{"formula": "Cl on Sb's site in free-standing monolayer antimonene (buckled honeycomb)", "xc": "DFT-HSE06", "most stable charge with Fermi level in mid gap [e]": 0.00, "highest stable charge [e]": 0.00, "lowest stable charge [e]": -1}
{"formula": "amorphous multicomponent oxide with In, Ga and Zn cations in a mole ratio of 1:3:2", "case": "O atom (bonded to 1 In and 2 Ga; to 1 In and 3 Ga without the defect; 3.60 Å from the defect) at interstitial H (charge +1; as a hydroxyl; nearest metals Zn at 2.4 Å, Ga at 2.4 Å, In at 2.7 Å, Zn at 3.1 Å and In at 3.1 Å)", "xc": "DFT-r2SCAN", "remark": "not checked against measurements; a learned potential made the glass; without the cell's charged background, about 0.2 eV higher per unit of positive charge; with the core hole its sign may differ", "initial-state O 1s binding-energy shift (relative to its element's mean in the defect-free film) [eV]": 0.18, "initial-state O 1s binding-energy shift (relative to the same atom without the defect) [eV]": 0.04}
{"formula": "AlF adsorbed on Al/Rh-terminated RhAl(110)", "case": "slab area 1.01 × 10⁻¹⁴ cm² per cell", "xc": "RPBE//rev-vdW-DF2", "remark": "not checked against measurements", "mean adsorption energy per adsorbate (negative if bound) (11.9 per nm²) [eV]": -2.00}
{"formula": "amorphous multicomponent oxide with In, Ga and Zn cations in a mole ratio of 4:1:1", "case": "Ga atom (bonded to 6 O at 1.88 to 2.30 Å), pristine structure from quench run 4", "xc": "DFT-r2SCAN", "remark": "such values missed their lab check; a learned potential made the glass", "quadrupole coupling C_Q of ⁷¹Ga [MHz]": -22.1, "field-gradient asymmetry η": 0.34}
{"formula": "Au6/MoS2 monolayer, freestanding, with 1 in 16 top S atoms vacant", "case": "unreacted with the surface", "xc": "r²SCAN+rVV10", "remark": "this method missed its lab check; only one of the forms has an atom in the vacancy; the flat form isn't level", "energy of the heaped or upright form less the flat-lying form [eV]": -1.32}
{"formula": "Sc/Nb co-substituted Pca2₁ ZrO2 (Sc on 3.12% of cation sites, Nb on 3.12% of cation sites)", "case": "no applied stress, one quasirandom Zr30ScNbO64 supercell, lowest-energy route found for polarity inversion of 32 f.u., path unconstrained", "xc": "HSE06 on r²SCAN+rVV10 geometries", "calculated band gap (at the transition state) [eV]": 4.92}
{"formula": "Al(111) with no preadsorbed species", "case": "band of the Mo-O stretch of O bonded to Mo (one mode per cell) at the reacting site after the step MoOCl4 → MoOCl3* + Cl*, computational cell 1.1 nm² in area", "xc": "DFT-PBEsol", "remark": "the product may have lower forms", "mean length of the stretching bonds [Å]": 1.677}
{"formula": "a-SiO2 after densification", "case": "one CO molecule, bottleneck of one cell, ring = 9 Si + 9 O, d(bottleneck center–nearest atom) = 2.12 Å in the unperturbed host, guest–host d_min = 2.38 Å for C···O", "xc": "transition-state theory on r²SCAN+rVV10", "remark": "not checked against measurements; the glass is a bond-switching model; uncertain by an order of magnitude or more; a real film may be far more permeable", "log10 of the permeability in mol/(m s Pa) (that cell's, dilute gas, 25 °C)": -49.3, "log10 of the permeability in mol/(m s Pa) (that cell's, dilute gas, 200 °C)": -37.0, "log10 of the permeability in mol/(m s Pa) (that cell's, dilute gas, 400 °C)": -30.7, "log10 of the permeability in mol/(m s Pa) (that cell's, dilute gas, 900 °C)": -24.3}
{"formula": "gaseous CoF2(OH)", "case": "name: difluoro(hydroxo)cobalt", "xc": "ωB97X-D3(BJ)", "Hirshfeld charge on the Co atom [e]": 0.65, "Hirshfeld charge on each F atom [e]": -0.26, "Hirshfeld charge on the hydroxo ligand [e]": -0.12, "Hirshfeld spin population on the Co atom": 3.07, "Hirshfeld spin population on each F atom": 0.26, "Hirshfeld spin population on the hydroxo ligand": 0.40}
{"formula": "initially bare Cu(111), after adsorbing 6.1 I per nm²", "case": "reaction I(g) → I(surface), 0.66 nm² cell", "xc": "r²SCAN+rVV10", "remark": "this method missed its lab check", "mean reaction energy (from zero up to this coverage) [eV]": -3.11}
{"formula": "a-HfO2 surface, F surface density 6.7 nm⁻²", "case": "ligand transfer F* + NbCl5 → Cl* + NbFCl4, which hands Cl to a top Hf atom (originally bonded to 5 F and 1 O), periodic surface cell, 1.19 nm² in area", "xc": "rev-vdW-DF2//r²SCAN+rVV10", "remark": "r2SCAN+rVV10 missed its lab check on barriers; a higher saddle may lie on the way; a lower path may exist; one patch of a glass that a learned potential made; the barrier may be largely the molecule's release from another site; the surface is metastable, as it has a lower form", "activation barrier (from the adsorbed state) [eV]": 0.80, "transition-state energy (relative to the separated reactants) [eV]": -0.31, "reverse barrier (from the adsorbed products) [eV]": 0.19}
{"formula": "fluorine interstitial in melt-quenched amorphous InGaZnO4 (270 K/ps)", "case": "site of a twofold-coordinated fluoride anion at charge -1, F–Zn and F–In distances of 2.04 and 2.15 Å respectively, Fermi energy at the conduction band edge, with respect to ½F2", "xc": "DFT-r2SCAN", "remark": "a learned potential made the glass; not checked against measurements; one site in one model", "formation energy (charge -1) [eV]": -3.58}
{"formula": "otherwise clean silicon (001) surface with 2×1 periodicity and a single antimony atom immediately below the reaction site", "case": "reaction H* + H* → H2(g) (recombinative desorption) at neighbouring atoms of two dimers in one row (Si-H and Si-H), slab model with a 2.36 nm² lateral cell", "xc": "HSE06-D3(BJ)//r²SCAN+rVV10", "remark": "r2SCAN+rVV10 missed its lab check on barriers; its electronic state is in doubt", "activation barrier [eV]": 2.16, "reverse barrier (from the adsorbed products) [eV]": 0.20}
{"formula": "O_i defect in amorphous In-Ga-Zn oxide, cation ratio In:Ga:Zn = 1:2:1", "case": "at a site where it rests at charge 0 as a peroxide ion, with O bonded to Ga at 1.93 Å, Zn at 2.11 Å, and O bonded to Ga at 1.93 Å, In at 2.23 Å", "xc": "DFT-r2SCAN", "remark": "a learned potential made the glass; not checked against measurements, and a related check on crystals missed; one site in one model", "transition level above valence band (0/-2) [eV]": 0.70}
{"formula": "4H-SiC:Sn (P63mc, [Sn] = 3.0×10²¹ cm⁻³, 6.25% of C sites)", "case": "periodic supercell, dopant charge state q = 0, h site next to 4 Si, undoped r2SCAN cell parameters, site point group 3m, SOC not included", "xc": "LAK on r²SCAN geometries", "remark": "not checked against measurements; another form is close in energy, and other methods may prefer it; the doped cell is a semimetal", "shift of the valence band edge on doping (aligned at the host's cores) [eV]": -0.336, "spectral weight kept by the valence band edge [%]": 69, "share of the valence band edge on Sn [%]": 0.5}
{"formula": "B3 aluminum monophosphide", "case": "molybdenum substituting for aluminum (MoAl), charge state +1, 2 unpaired electrons, free-carrier scattering neglected, defect concentration 1 × 10²⁰ cm⁻³", "xc": "r²SCAN + T-matrix and Boltzmann transport", "remark": "this method missed its lab check on dopants that give free carriers; the defect's scattering is probably a little low; leaves out scattering by the defect's spin or reorientation", "lattice thermal conductivity at 300 K (with only the defect's force-constant change) [W/(m K)]": 81.6}
{"formula": "gaseous RhCl(PF3)2⁺", "case": "doublet, cation of: chlorobis(trifluorophosphine)rhodium", "xc": "ωB97X-D3(BJ)", "lowest Hirshfeld spin population on one trifluorophosphine ligand": 0.01, "highest Hirshfeld spin population on one trifluorophosphine ligand": 0.03}
{"formula": "the reaction AlI4* → AlI3* + I* on Al-terminated θ-CuAl2(001)", "xc": "r²SCAN+rVV10//rev-vdW-DF2", "remark": "this method puts whole depositions too far uphill; an adsorbate has partly split", "reaction energy (each species adsorbed separately) [eV]": -0.32}
{"formula": "La2Zn17", "sg": "R-3m", "case": "structure optimized with r2SCAN", "xc": "PBEsol + Boltzmann transport with a constant relaxation time", "remark": "the same calculation in r2SCAN missed its lab check on Hall coefficients for a constant mean free path", "ordinary weak-field Hall coefficient at 295 K (negative if electron-like) (field along a) [×10⁻¹⁰ m³/C]": 1.68, "ordinary weak-field Hall coefficient at 295 K (negative if electron-like) (field along c) [×10⁻¹⁰ m³/C]": 4.53, "ordinary weak-field Hall coefficient at 295 K (negative if electron-like) (averaged over directions) [×10⁻¹⁰ m³/C]": 2.63}
{"formula": "otherwise clean GaN(10-10)", "case": "reaction SiH3* + H* → SiH2* + H2(g) (elimination from an adsorbed fragment; the group's H leaves with the other site's H) at two bonded surface atoms (Ga-H and N-SiH3), 1.32 nm² cell", "xc": "RPBE//r²SCAN+rVV10", "remark": "not checked against measurements", "reaction energy (to the separated products) [eV]": 1.91, "reaction energy (to the adsorbed products, before desorption) [eV]": 1.90, "desorption energy of the gaseous product [eV]": 0.01}
{"formula": "In-Zn-O in the amorphous phase (In:Zn at. ratio 1:1)", "case": "In atom (bonded to 5 O; 2.74 Å from the defect) at an O vacancy holding two H (charge 0; as two H on metals; the missing O was bonded to 3 In and 1 Zn; nearest metals Zn at 1.9 Å, In at 2.1 Å, In at 2.2 Å, In at 2.7 Å and Zn at 3.2 Å)", "xc": "LAK on r²SCAN geometries", "remark": "such values missed their lab check, which had only other elements; a learned potential made the glass", "quadrupole coupling C_Q of ¹¹⁵In [MHz]": -308}
{"formula": "gaseous RhF(NH2)", "case": "name: amidofluororhodium", "xc": "r²SCAN-D4//ωB97X-D3(BJ)", "remark": "not checked against measurements; a ground state's spin is unsure", "vertical ionization energy [eV]": 9.07, "adiabatic ionization energy [eV]": 8.83, "vertical electron affinity [eV]": 1.85, "adiabatic electron affinity [eV]": 1.94}
{"formula": "AlN", "sg": "P63mc", "case": "wurtzite structure, in uniaxial strain normal to (0001), lateral lattice held", "xc": "DFT-r2SCAN", "remark": "on a k-mesh that may miss the band edges", "calculated band gap (at 15% tensile strain) [eV]": 3.16, "calculated band gap (at 16.5% tensile strain) [eV]": 3.02, "calculated band gap (at 18% tensile strain) [eV]": 2.92}
{"formula": "dissociation of adsorbed H2 into 2 adsorbed H atoms on Mo(110)", "xc": "RPBE//rev-vdW-DF2", "remark": "it probably has a faster way to split", "activation barrier from the adsorbed reactant [eV]": 0.07, "energy of the transition state relative to the gas-phase reactant [eV]": -0.14}
{"formula": "the reaction CH3CHCH2* → CH2CHCH2* + H* on Rh(111) precovered with 4.0 CH3C per nm²", "case": "1.01 nm² cell", "xc": "harmonic transition-state theory on optB88-vdW//rev-vdW-DF2", "remark": "the same calculation in rev-vdW-DF2 missed its lab check on clean surfaces' barriers", "log10 of the forward rate constant in s⁻¹ (200 °C)": 8.8, "log10 of the forward rate constant in s⁻¹ (300 °C)": 9.5, "log10 of the forward rate constant in s⁻¹ (400 °C)": 10.0, "log10 of the backward rate constant in s⁻¹ (300 °C, per site at unit coverages)": 5.1}
{"formula": "near-interfacial oxygen vacancy in the Si4O5N2/Si(001) system", "case": "at a depth of 1.5 Å in amorphous Si4O5N2 from interface 1, 2-fold coordinated by Si", "xc": "DFT-r2SCAN", "remark": "one site in one model; shallow levels aren't counted", "stable charge across the gap of Si [e]": 0.00}
{"formula": "Ru(0001) with adsorbed CH3C(C)O", "xc": "RPBE//rev-vdW-DF2", "remark": "the same calculation in rev-vdW-DF2 missed its lab check", "formation energy (against CH4(g), H2O(g) and H2(g)) [eV]": 3.88}
{"formula": "indium monoantimonide", "sg": "F-43m", "case": "antimony replacing indium at the intrinsic stacking fault on the (111) plane, in the q = 0 charge state", "xc": "r²SCAN (VASP)", "Bader charge of Sb (on the site nearest the fault plane) [e]": 0.2, "shortest Sb-Sb distance (on the site nearest the fault plane) [Å]": 2.980, "displacement of Sb off its site (on the site nearest the fault plane) [Å]": 0.02, "Bader charge of Sb (far from the fault) [e]": 0.2, "shortest Sb-Sb distance (far from the fault) [Å]": 2.975, "displacement of Sb off its site (far from the fault) [Å]": 0.01}
{"formula": "hydroxylated ZrO2(-111) in the monoclinic phase, with 4.5 bridging OH/nm²", "case": "tetrakis(dimethylamido)hafnium adsorbed on a full inhibitor layer of trimethoxy(propyl)silane (bound by Si(nPr)(OMe)3 + H* → SiC5H13O2* + CH4O; 2.3 per nm²), less one molecule per cell,, 1.33 nm² of surface per supercell", "xc": "transition-state theory on ωB97M-V//r²SCAN+rVV10", "remark": "not checked against measurements; with estimated vibrations", "Arrhenius activation energy of molecular desorption (250 °C) [eV]": 2.73, "log10 of the rate constant of molecular desorption in s⁻¹ (150 °C)": -7.4, "log10 of the rate constant of molecular desorption in s⁻¹ (250 °C)": -1.2, "log10 of the rate constant of molecular desorption in s⁻¹ (350 °C)": 3.0}
{"formula": "zinc-blende gallium monoarsenide", "case": "fluorine interstitial migration, path: the lowest for long-range travel, charge -1", "xc": "DFT-r2SCAN", "remark": "this method missed its lab check", "migration barrier at a hydrostatic volume change of -1.5% [eV]": 1.057, "migration barrier at a hydrostatic volume change of +1.5% [eV]": 1.044, "migration barrier at -2% biaxial strain in the (001) plane in the most favourable orientation [eV]": 1.003, "migration barrier at +2% biaxial strain in the (001) plane in the most favourable orientation [eV]": 0.943, "migration barrier at -1% strain under uniaxial stress along [110] in the most favourable orientation [eV]": 1.027, "migration barrier at +1% strain under uniaxial stress along [110] in the most favourable orientation [eV]": 0.987}
{"formula": "free-standing single layer of 1T-SnSe2 with one adsorbed titanium atom", "xc": "DFT-HSE06", "remark": "the same atoms are lower as another defect; a carrier spreads over the cell; such sites, shapes and spins missed their lab check", "distance from the Ti atom to its nearest neighbour, Se (charge 0) [Å]": 2.37, "height of the Ti atom above the sheet's outer atomic plane (charge 0) [Å]": 0.47, "Bader charge of the Ti atom (charge 0) [e]": 1.53}
{"formula": "isolated system of one neutral aluminum atom and one neutral selenium atom", "case": "CM-frame energies, classical scattering off the repulsive wall of the lowest electronic state found", "xc": "scalar-relativistic PBE0", "remark": "not checked against measurements", "momentum-transfer cross section (at 100 eV) [Å²]": 3.32, "momentum-transfer cross section (at 300 eV) [Å²]": 1.89}